Simulation summary

Compound & Space group & Theory & Remark & Result \\
\hline
MgZr2In5 & Pbam & r2SCAN meta-GGA & - & interband contribution to ε$_{2}$ at 0.5 eV 70; interband contribution to ε$_{2}$ at 0.75 eV 32; interband contribution to ε$_{2}$ at 1 eV 21; interband contribution to ε$_{2}$ at 1.25 eV 16; interband contribution to ε$_{2}$ at 1.5 eV 16; interband contribution to ε$_{2}$ at 2 eV 24 \\
C$_{15}$H$_{13}$N$_{3}$O$_{2}$ & P$\bar{1}$ & r2SCAN+rVV10 & - & ⟨V$_{Bader}$⟩(C) 9.5 Å³; ⟨V$_{Bader}$⟩(H) 6.5 Å³; ⟨V$_{Bader}$⟩(O) 14.5 Å³; ⟨V$_{Bader}$⟩(N) 13.6 Å³ \\
Ag1 Ca1 Cu2 F8 & I$\bar{4}$ & r2SCAN shifted to the HSE06 gap & - & long-wavelength index of refraction 1.78; electronic contribution to the dielectric constant 3.19; refractive index at a wavelength of 589 nm 1.98; long-wavelength Δn 0.306; birefringence value (Δn) at λ = 589 nm 0.388; threshold energy for direct absorption of 1 per micrometer 2.39 eV \\
C$_{30}$H$_{40}$CoN$_{6}$ & P$\bar{1}$ & r2SCAN+rVV10 & - & energy offset ΔE to the next same-spin valence band 0.09 eV; absolute VBM↑–VBM↓ separation 0.34 eV \\
Mg6 Sr1 Zn3 & P2$_{1}$/m & r2SCAN meta-GGA & - & first-neighbor distance r(Mg–Zn) 2.69 Å; d$_{NN}$(Zn–Zn) 2.70 Å; first-neighbor distance r(Sr–Zn) 3.21 Å \\
C$_{10}$H$_{10}$N$_{2}$O & P$\bar{1}$ & r2SCAN+rVV10 & - & ΔE(VB1–VB2) 0.08 eV \\
Ga1 Hf1 Ir1 Mg1 & F$\bar{4}$3m & r2SCAN meta-GGA & - & volume per atom 17 Å³ per atom \\
C$_{14}$H$_{10}$ClN$_{3}$Pt & C2/c & r2SCAN+rVV10 & - & electron effective mass m$_{n}$* (density of states) 6.8 m_e; effective density of states in the conduction band at room temperature 4.4e+20 cm⁻³; CB1–CB2 separation 0.00 eV; hole effective mass 8.0 m_e; valence-band density-of-states effective mass 10 m_e; effective density of states in the valence band at room temperature 8e+20 cm⁻³ \\
Cu2 H3 K1 & Cmcm & r2SCAN meta-GGA & - & theoretical E$_{g}$^dir 2.15 eV \\
Cu2 Ga3 Hf2 Ni1 Zr1 & Amm2 & r2SCAN meta-GGA & - & resistivity–mean free path product along the worst axis 49.1 ×10⁻¹⁶ Ω m² \\
In1 V5 & Cmmm & r2SCAN meta-GGA & metallic, and in good metals electrons carry most of the heat & κ$_{el}$ at room temperature from the Wiedemann–Franz relation 13 W/m·K; K/G 1.69; longitudinal speed of sound 5.88 km/s; speed of sound (transverse waves) 3.38 km/s; average elastic wave velocity v$_{m}$ 3.76 km/s; Debye temperature θ$_{D}$ 454 K; lower limit of lattice thermal conductivity 1.2 W/m·K \\
Ag1 Pd2 Si4 & R$\bar{3}$m & r2SCAN meta-GGA & - & N_4d(E$_{F}$) of Pd in states/(eV·Pd atom) 0.16; N_4d(E$_{F}$) of Ag in states/(eV·Ag atom) 0.098; N_3p(E$_{F}$) of Si in states/(eV·Si atom) 0.33 \\